First-principles data

With optB86b-vdW, we obtain for a CaF2-type cobalt disilicide(111) slab (9.2 Å thick film) an E_vac − EF of 5.31 eV. When CoSi2 (Fm-3m) is measured, the work function is 4.55 eV (polycrystal).

With DFT (r2SCAN), we obtain for rock-salt AlAs in Fm-3m a lattice parameter along the a axis of 5.259 Å.

Calculations on an ordered Sc0.5In0.5N(110) slab in P4/mmm (9.2 Å thick film) with r2SCAN+SOC yield a theoretical min. direct gap of 0.835 eV.

Calculations on a substitutional Ta impurity at the Ti site in BST50 in Amm2 (substitution level 1/6) with DFT (PBE) (remark: doubtful: it includes the strain energy of another functional's geometry) yield a substitutional energy of 0.61 eV.

Calculations on a trigonal tellurium(0001) slab (9.9 Å thick film) with DFT (PBE) yield a ⟨dNN⟩ of 2.801 Å, a separation of the film's two opposite outermost atomic planes of 7.121 Å and a minimum nearest-neighbour distance of 2.714 Å.

With PET-OMat-S (machine-learned potential), we obtain for a neutral Ti vacancy defect in NiTi2 in Fm-3m (24-atom cell, Ni-rich growth conditions) a defect formation energy of 1.11 eV.

With DFT (PBEsol), we obtain for an ordered PdGe0.5Si0.5(100) slab in Pmn21 (5.1 Å thick film) an E_surf of 1.38 J m-2.

Calculations on Pd3Pt3Ga2 in Fmmm with DFT (PBEsol) (remark: doubtful) yield an electronic density of states near the Fermi level (within about 0.4 eV) of 0.726 states/eV per atom.

Calculations on V2SnMoO8 in Immm with PET-OMat-S (machine-learned potential) yield a bulk modulus B of 208 GPa.

Calculations on a substitutional Al impurity at the Si site in ε-cobalt monosilicide (with 12.5% aluminum) with DFT (PBEsol) yield a lattice parameter along the a axis of 4.418 Å, a mean dopant–neighbour distance over the 13 closest atoms of 2.553 Å and a ΔV/V (per-atom volumes) of 1.311 %.

With MACE-MPA-0 (machine-learned potential), we obtain for YLu3Hf8Zr4 in P-6m2 an E_f of 0.06 eV atom⁻¹.

With DFT (PBEsol), we obtain for a NbReSi(10-10) slab in P-62m (11.8 Å thick film) an E_surf of 2.87 J m-2.